First-principles data

1. Zr3PdPtAuZn3 (space group P-6): DFT-r2SCAN electrons per atom (filled shells, Zr 4d) 3.2, band centre from the Fermi level (filled shells, Zr 4d) -2.38 eV, electrons per atom (filled shells, Pd 4d) 9.2, band centre from the Fermi level (filled shells, Pd 4d) -3.93 eV, electrons per atom (filled shells, Pt 5d) 8.9, band centre from the Fermi level (filled shells, Pt 5d) -4.21 eV
2. Y2NiGe (space group P21/m): DFT-r2SCAN electrons per atom (filled shells, Ge 4p) 3.3, band centre from the Fermi level (filled shells, Ge 4p) -2.39 eV
3. Dy6CoTe2 (space group P-62m): r2SCAN+rVV10 electrons per atom (filled shells, Te 5p) 4.3, band centre from the Fermi level (filled shells, Te 5p) -4.44 eV
4. pyrochlore Gd<sub>2</sub>Ru<sub>2</sub>O<sub>7</sub>: DFT-r2SCAN electrons per atom (filled shells, O 2p) 4.9, band centre from the valence band top (filled shells, O 2p) -4.27 eV
5. Ca2Pt2Au (space group C2/c): DFT-r2SCAN electrons per atom (filled shells, Pt 5d) 9.4, band centre from the Fermi level (filled shells, Pt 5d) -2.84 eV, electrons per atom (filled shells, Au 5d) 9.8, band centre from the Fermi level (filled shells, Au 5d) -4.59 eV
6. triclinic C<sub>17</sub>H<sub>13</sub>BrO<sub>2</sub>Se (space group P-1, no. 2): r2SCAN+rVV10 electrons per atom (filled shells, Se 4p) 2.8, band centre from the valence band top (filled shells, Se 4p) -4.31 eV, electrons per atom (filled shells, Br 4p) 5.0, band centre from the valence band top (filled shells, Br 4p) -2.89 eV
7. tetragonal CaNi<sub>2</sub>GeSi (space group I4mm, no. 107): DFT-r2SCAN electrons per atom (filled shells, Si 3p) 3.3, band centre from the Fermi level (filled shells, Si 3p) -3.45 eV
8. Ca8SnN2 (space group Immm): r2SCAN+rVV10 electrons per atom (filled shells, Sn 5s) 1.7, band centre from the Fermi level (filled shells, Sn 5s) -6.98 eV, electrons per atom (filled shells, Sn 5p) 4.5, band centre from the Fermi level (filled shells, Sn 5p) -1.48 eV, electrons per atom (filled shells, N 2p) 4.9, band centre from the Fermi level (filled shells, N 2p) -2.54 eV
9. orthorhombic Ba<sub>4</sub>SrS<sub>5</sub> (space group Immm, no. 71): r2SCAN+rVV10 electrons per atom (filled shells, Ba 5p) 6.0, band centre from the valence band top (filled shells, Ba 5p) -11.49 eV, electrons per atom (filled shells, S 3p) 5.5, band centre from the valence band top (filled shells, S 3p) -0.81 eV
10. rhombohedral K<sub>2</sub>RuW<sub>3</sub>O<sub>12</sub> (space group R-3m, no. 166): DFT-r2SCAN electrons per atom (filled shells, O 2p) 4.9, band centre from the valence band top (filled shells, O 2p) -4.60 eV
11. tetragonal Y<sub>4</sub>Mg<sub>3</sub>Ru (space group P4/mmm, no. 123): DFT-r2SCAN electrons per atom (filled shells, Y 4d) 2.3, band centre from the Fermi level (filled shells, Y 4d) -1.36 eV, electrons per atom (filled shells, Ru 4d) 7.5, band centre from the Fermi level (filled shells, Ru 4d) -1.81 eV
12. orthorhombic LaPtAl<sub>3</sub> (space group Pnma, no. 62): DFT-r2SCAN electrons per atom (filled shells, La 5d) 2.4, band centre from the Fermi level (filled shells, La 5d) -1.99 eV, electrons per atom (filled shells, La 4f) 0.1, band centre from the Fermi level (filled shells, La 4f) -1.52 eV, electrons per atom (filled shells, Pt 5d) 9.0, band centre from the Fermi level (filled shells, Pt 5d) -4.44 eV
13. ScNbGe (space group P4/nmm): DFT-r2SCAN electrons per atom (filled shells, Ge 4p) 3.2, band centre from the Fermi level (filled shells, Ge 4p) -2.77 eV
14. BaCuAgGe2 (space group I-4m2): DFT-r2SCAN electrons per atom (filled shells, Ba 5p) 6.0, band centre from the Fermi level (filled shells, Ba 5p) -13.18 eV, electrons per atom (filled shells, Cu 3d) 9.8, band centre from the Fermi level (filled shells, Cu 3d) -2.77 eV, electrons per atom (filled shells, Ag 4d) 9.8, band centre from the Fermi level (filled shells, Ag 4d) -5.16 eV
15. orthorhombic Sr<sub>5</sub>In<sub>2</sub>Bi<sub>6</sub> (space group Pbam, no. 55): r2SCAN+rVV10 electrons per atom (filled shells, In 5s) 1.2, band centre from the Fermi level (filled shells, In 5s) -5.86 eV, electrons per atom (filled shells, In 5p) 2.0, electrons per atom (filled shells, Bi 6s) 1.8, band centre from the Fermi level (filled shells, Bi 6s) -10.69 eV, electrons per atom (filled shells, Bi 6p) 4.2
16. Cr3Pd12Cu (space group P4/mmm): DFT-r2SCAN electrons per atom (filled shells, Cr 3d) 4.8, band centre from the Fermi level (filled shells, Cr 3d) -1.85 eV, electrons per atom (filled shells, Pd 4d) 9.3, band centre from the Fermi level (filled shells, Pd 4d) -2.78 eV, electrons per atom (filled shells, Cu 3d) 9.8, band centre from the Fermi level (filled shells, Cu 3d) -2.01 eV
17. Y3Pd5Al (space group Imma): DFT-r2SCAN electrons per atom (filled shells, Y 4d) 1.9, band centre from the Fermi level (filled shells, Y 4d) -2.49 eV, electrons per atom (filled shells, Pd 4d) 9.3, band centre from the Fermi level (filled shells, Pd 4d) -3.30 eV, electrons per atom (filled shells, Al 3p) 2.2, band centre from the Fermi level (filled shells, Al 3p) -3.14 eV
18. tetragonal Ca<sub>2</sub>CoSn<sub>8</sub> (space group P4/mmm, no. 123): DFT-r2SCAN electrons per atom (filled shells, Co 3d) 8.0, band centre from the Fermi level (filled shells, Co 3d) -1.66 eV, electrons per atom (filled shells, Sn 5s) 1.6, band centre from the Fermi level (filled shells, Sn 5s) -7.09 eV, electrons per atom (filled shells, Sn 5p) 2.7, band centre from the Fermi level (filled shells, Sn 5p) -3.21 eV
19. monoclinic Ba<sub>2</sub>PtSn<sub>2</sub> (space group C2/m, no. 12): DFT-r2SCAN electrons per atom (filled shells, Ba 5p) 6.0, band centre from the Fermi level (filled shells, Ba 5p) -13.95 eV, electrons per atom (filled shells, Pt 5d) 9.2, band centre from the Fermi level (filled shells, Pt 5d) -3.08 eV, electrons per atom (filled shells, Sn 5s) 1.6, band centre from the Fermi level (filled shells, Sn 5s) -7.12 eV
20. monoclinic C<sub>8</sub>H<sub>4</sub>Cu<sub>3</sub>IN<sub>8</sub> (space group C2/m, no. 12): r2SCAN+rVV10 electrons per atom (filled shells, Cu 3d) 9.7, band centre from the valence band top (filled shells, Cu 3d) -1.41 eV, electrons per atom (filled shells, C 2p) 2.5, band centre from the valence band top (filled shells, C 2p) -5.92 eV, electrons per atom (filled shells, N 2p) 3.0, band centre from the valence band top (filled shells, N 2p) -5.82 eV
21. monoclinic MgCu<sub>2</sub>Au<sub>8</sub> (space group C2/m, no. 12): DFT-r2SCAN electrons per atom (filled shells, Cu 3d) 9.8, band centre from the Fermi level (filled shells, Cu 3d) -2.38 eV, electrons per atom (filled shells, Au 5d) 9.8, band centre from the Fermi level (filled shells, Au 5d) -4.59 eV
22. orthorhombic Ba<sub>2</sub>Zn<sub>3</sub>Bi<sub>4</sub> (space group Cmce, no. 64): r2SCAN+rVV10 electrons per atom (filled shells, Bi 6p) 4.3, band centre from the Fermi level (filled shells, Bi 6p) -2.14 eV
23. DyPN2 (space group Pmmn): DFT-r2SCAN electrons per atom (filled shells, Dy 5d) 1.4, band centre from the valence band top (filled shells, Dy 5d) -3.59 eV, electrons per atom (filled shells, P 3p) 2.1, band centre from the valence band top (filled shells, P 3p) -4.37 eV, electrons per atom (filled shells, N 2p) 4.2, band centre from the valence band top (filled shells, N 2p) -3.28 eV
24. triclinic C<sub>17</sub>H<sub>14</sub>Cl<sub>2</sub>N<sub>2</sub>O<sub>2</sub> (space group P-1, no. 2): r2SCAN+rVV10 electrons per atom (filled shells, C 2p) 2.7, band centre from the valence band top (filled shells, C 2p) -5.71 eV, electrons per atom (filled shells, H 1s) 0.6, band centre from the valence band top (filled shells, H 1s) -6.40 eV, electrons per atom (filled shells, O 2p) 4.6, band centre from the valence band top (filled shells, O 2p) -3.95 eV
25. MgNiRh4Al2 (space group P4/mmm): DFT-r2SCAN electrons per atom (filled shells, Ni 3d) 8.6, band centre from the Fermi level (filled shells, Ni 3d) -2.52 eV, electrons per atom (filled shells, Rh 4d) 8.5, band centre from the Fermi level (filled shells, Rh 4d) -2.69 eV, electrons per atom (filled shells, Al 3p) 2.2, band centre from the Fermi level (filled shells, Al 3p) -3.71 eV
26. hexagonal CaTa<sub>4</sub>S<sub>8</sub> (space group P6<sub>3</sub>/mmc, no. 194): DFT-r2SCAN electrons per atom (filled shells, Ta 5d) 3.9, electrons per atom (filled shells, S 3p) 4.6, band centre from the Fermi level (filled shells, S 3p) -3.72 eV
27. rhombohedral CsLuPo<sub>2</sub> (space group R-3m, no. 166): r2SCAN+rVV10 electrons per atom (filled shells, Cs 5p) 6.0, band centre from the valence band top (filled shells, Cs 5p) -9.31 eV, electrons per atom (filled shells, Lu 5d) 1.8, band centre from the valence band top (filled shells, Lu 5d) -2.63 eV, electrons per atom (filled shells, Lu 4f) 14, band centre from the valence band top (filled shells, Lu 4f) -5.37 eV
28. hexagonal Pu<sub>3</sub>Cl<sub>3</sub>F<sub>5</sub> (space group P-62m, no. 189): r2SCAN+U electrons per atom (filled shells, F 2p) 5.5, band centre from the Fermi level (filled shells, F 2p) -7.58 eV
29. Cs2CaMgSb2 (space group P-4m2): r2SCAN+rVV10 electrons per atom (filled shells, Cs 5p) 6.0, band centre from the valence band top (filled shells, Cs 5p) -9.21 eV, electrons per atom (filled shells, Sb 5s) 1.8, band centre from the valence band top (filled shells, Sb 5s) -7.66 eV, electrons per atom (filled shells, Sb 5p) 4.9, band centre from the valence band top (filled shells, Sb 5p) -0.77 eV
30. tetragonal Ca<sub>4</sub>YPt<sub>5</sub> (space group P4/mmm, no. 123): DFT-r2SCAN electrons per atom (filled shells, Y 4d) 2.1, band centre from the Fermi level (filled shells, Y 4d) -3.25 eV, electrons per atom (filled shells, Pt 5d) 9.4, band centre from the Fermi level (filled shells, Pt 5d) -2.76 eV
31. tetragonal RaZnCm<sub>2</sub>S<sub>5</sub> (space group I4/mcm, no. 140): DFT-r2SCAN electrons per atom (filled shells, Zn 3d) 10, band centre from the valence band top (filled shells, Zn 3d) -6.64 eV, electrons per atom (filled shells, Cm 6d) 1.9, electrons per atom (filled shells, Cm 5f) 7.1, band centre from the valence band top (filled shells, Cm 5f) -2.68 eV, electrons per atom (filled shells, S 3p) 4.9
32. monoclinic Ca<sub>2</sub>Ru<sub>2</sub>Ge<sub>2</sub>C (space group C2/m, no. 12): DFT-r2SCAN electrons per atom (filled shells, C 2p) 3.2, band centre from the Fermi level (filled shells, C 2p) -4.24 eV